DFT results

Formula	Symmetry	Functional	avg. NN distance (Sr) [Å]
Sr3Al2Ge4	C2/m	r²SCAN	3.141